Computed values

## RbKMnO2 (C2/c)
PBE+U results
E_form: -1.60 eV/atom

## CaHf₂O₆Pb (P4/mmm)
PBE results
remark: doubtful
electron effective mass: 0.48 m_e

## SbB7N8 (Pmm2)
LDA results
volume per atom: 9.7 Å³ per atom

## BeCu₂Ni (P4/mmm)
MACE-MPA-0 (machine-learned potential) results
elastic tensor component C44: 103.3 GPa
Poisson's ratio from the Hill-averaged bulk and shear moduli: 0.315

## CsSb4F13 (I-4)
PBEsol results
remark: doubtful
a: 9.546 Å

## In3GaO6 (R3), +1.12% shear strain between [0001] and [11-20]
PBE results
calculated min. direct gap: 1.247 eV

## Sn2C3Si3 (P3m1)
PET-OMAD-S (machine-learned potential) results
remark: without LO-TO splitting
maximum zone-center phonon frequency (no LO-TO splitting): 1025 cm⁻¹

## N₆Nb₅ (P6₃/mcm), (101̄0) biaxial strain, ε = -1.5%
PBE results
calculated VBM–CBM gap: 0.00 eV

## IrNi₃Si₄ (Pm)
GFN1-xTB (tight binding) results
remark: doubtful: it relaxed to a cell whose proportions differ from the given one's by over 8%
polycrystalline shear modulus in the Voigt-Reuss-Hill approximation: 41.28 GPa
E_Hill: 110.2 GPa
Poisson's ratio from the Hill-averaged bulk and shear moduli: 0.335
isotropic aggregate VP: 4.870 km/s
speed of sound (shear waves, polycrystal): 2.426 km/s
Debye temperature from elastic constants: 334.5 K

## Ga₃In₂P₅ (C2)
PBE+D3 results
electron effective mass: 0.08 m_e

## GeI2, sheet
PBE0@PBE results
calculated VBM–CBM gap: 3.53 eV

## Cd2ZnS3 (P3m1)
HSE06@PBE results
calculated VBM–CBM gap: 2.21 eV